{"formula": "Zn4S2SeTe", "sg": "P-4m2", "case": "neutral S vacancy, 32-atom cell, from the pure elements", "xc": "r2SCAN meta-GGA", "formation enthalpy [eV]": 3.79}
{"formula": "LuAlB2O6", "sg": "R-3", "case": "substitutional Cl on the O site, 1 in 24", "xc": "HSE06 hybrid DFT", "computed widest band gap in the vicinity of the Fermi level [eV]": 3.919, "computed E_LUMO − E_HOMO [eV]": 2.677, "net spin magnetic moment per cell [Bohr magnetons]": 1, "largest local spin magnetic moment μ_spin [Bohr magnetons]": 0.178}
{"formula": "LaCo5P3", "sg": "Cmcm", "case": "Cl substituting for P (6-fold site), 1 in 12", "xc": "PBEsol+U", "near-Fermi-level density of states (DOS, window half-width ≈ 0.4 eV) [states/eV per atom]": 0.592}
{"formula": "Hf3Ti2In", "sg": "Cmmm", "case": "(010) slab, 6.6 Å film", "xc": "SOGGA", "remark": "doubtful: it includes the strain energy of another functional's geometry", "surface energy γ [J/m^2]": 2.28}
{"formula": "IrF4", "sg": "Fdd2", "case": "(100) slab, 7.0 Å film", "xc": "HSE06 hybrid DFT", "ionisation energy [eV]": 7.73}
{"formula": "SrGeSe3", "sg": "C2/m", "xc": "MS-B86bl", "directionally averaged hole effective mass (harmonic mean) [mₑ]": 0.802}
{"formula": "In2MnHfTiS6", "sg": "C2", "xc": "r2SCAN meta-GGA", "mean interatomic distance between hafnium and its 6 nearest neighbouring atoms [angstrom]": 2.534, "mean interatomic distance between titanium and its 6 nearest neighbouring atoms [angstrom]": 2.460}
{"formula": "ReTe2", "sg": "P-1", "case": "sheet, 2 layers", "xc": "HSE12", "ionisation energy [eV]": 5.01}
{"formula": "La2Rh4Ga3Al", "sg": "C222", "case": "substitutional Li on the Ga site (5-fold site), 1 in 9", "xc": "r2SCAN meta-GGA", "unit-cell edge length a [angstrom]": 6.124, "lattice constant b [angstrom]": 6.114, "cell length c [angstrom]": 10.02, "doped-site bond distance d_avg, averaged over the 5 nearest neighbours [angstrom]": 2.526, "ΔV_atom/V_atom [%]": -0.340}
{"formula": "MgCN2", "sg": "R-3m", "case": "substitutional Y on the Mg site, 1 in 16", "xc": "HSE06+SOC", "remark": "doubtful: the k-mesh, or the interpolation on it, may be too coarse", "computed widest band gap in the vicinity of the Fermi level [eV]": 4.351, "net spin magnetic moment per cell [Bohr magnetons]": 0.996, "largest local spin magnetic moment μ_spin [Bohr magnetons]": 0.320}
{"formula": "Ba6ZnIn3Ge4", "sg": "C2", "xc": "DFT (PBEsol)", "cell volume per atom [Å³ per atom]": 32.4}
{"formula": "ZnAl4As4Se", "sg": "R3m", "case": "(11-20) surface, 4.0 Å film", "xc": "HSE06 hybrid DFT", "CBM depth below vacuum [eV]": 3.40}
{"formula": "YH2Cl", "sg": "P6/mmm", "case": "(11-20) slab, 15.2 Å film", "xc": "PET-MAD-S 1.6 (machine-learned potential)", "surface energy γ [J/m^2]": 0.52}
{"formula": "Ti3AgS6", "sg": "R-3", "case": "(11-20) slab, 11.7 Å film", "xc": "DFT (PBEsol)", "vacuum work function [eV]": 5.46}
{"formula": "Li3N", "sg": "P6/mmm", "expt.": "band gap = 2.2 eV (300 K)", "xc": "HSE06 hybrid DFT", "computed widest band gap in the vicinity of the Fermi level [eV]": 2.006, "computed E_LUMO − E_HOMO [eV]": 2.006}
{"formula": "ScAu4", "sg": "I4/m", "xc": "WC", "near-Fermi-level density of states (DOS, window half-width ≈ 0.2 eV) [states/eV per atom]": 0.285}
{"formula": "CuAu2Te4", "sg": "C2/m", "xc": "PET-OMAD-S (machine-learned potential)", "cell volume per atom [Å³ per atom]": 23.7}
{"formula": "CdZnSiGeAs4", "sg": "I-4", "xc": "vdW-DF3-opt2", "enthalpy of formation [eV atom⁻¹]": -0.09}
{"formula": "Ta3Au", "sg": "P4/mmm", "xc": "r2SCAN+rVV10", "near-Fermi-level density of states (DOS, window half-width ≈ 0.2 eV) [states/eV per atom]": 0.864, "Fermi-surface average of vF [10⁵ m/s]": 3.770}
{"formula": "La2MnIr3P4", "sg": "P-4m2", "case": "substitutional Ti on the Mn site, 1 in 4", "xc": "r2SCAN meta-GGA", "unit-cell edge length a [angstrom]": 4.225, "cell length c [angstrom]": 9.718, "ΔV_atom/V_atom [%]": 3.371}
{"formula": "Si3Ge2Sn", "sg": "P1", "case": "neutral Ge vacancy (next to 2 Ge and 2 Si), 48-atom cell, from the pure elements", "xc": "MACE-MPA-0 (machine-learned potential)", "remark": "doubtful: a label or description may not fit the structure that was computed", "formation enthalpy [eV]": 0.68}
{"formula": "MgSc6Ir5", "sg": "C2/m", "case": "Mn substituting for Ir (site 1 of 3), 1 in 10", "xc": "r2SCAN meta-GGA", "unit-cell edge length a [angstrom]": 7.906, "lattice constant b [angstrom]": 13.87, "cell length c [angstrom]": 4.580, "doped-site bond distance d_avg, averaged over the 14 nearest neighbours [angstrom]": 2.975, "ΔV_atom/V_atom [%]": -0.507}
{"formula": "Co4AgSe8", "sg": "F-43m", "case": "(001) surface, 5.0 Å film", "xc": "HSE06 hybrid DFT", "remark": "doubtful: it includes the strain energy of another functional's geometry", "surface energy γ [J/m^2]": 0.68}
{"formula": "Na3LuCl6", "sg": "R-3", "xc": "DFT (PBEsol)", "static dielectric constant": 6.6}